Calculated properties

r2SCAN gives ScLuF₆ (P2/m) (lattice parameters set to YLuF₆ values) a computed minimum direct energy gap of 5.419 eV. HSE03 predicts that bismuth antimonate (Cmmm) has a computed minimum direct energy gap of 2.878 eV.